## TaN₂F₄ (P-1, triclinic), on the lattice of VN2F4
rVV10 results
calculated electronic band gap: 0.00 eV

## N₂H₈AtCl (F-43m, cubic)
DFT-HSE06 results
calculated electronic band gap: 4.61 eV

## CuAg2C3N3Se3 (Cm)
DFT-HSE06 results
calculated electronic band gap: 2.90 eV

## Ba₅SSe₄ (Immm, orthorhombic), +1.6% uniaxial strain along [010]
DFT-r2SCAN results
calculated electronic band gap: 2.40 eV

## Ca₃Nb₂O₈ (R-3m, rhombohedral)
DD-RSH-CAM results
calculated electronic band gap: 7.40 eV

## CaZrO₃ (R3c, rhombohedral)
PBEsol0 results
calculated electronic band gap: 6.84 eV

## Rh4Sn3Pb5 (P-43m)
LAK results
calculated electronic band gap: 0.00 eV

## Al2IBr (C2/m)
HSE06+D3(BJ) results
calculated electronic band gap: 1.00 eV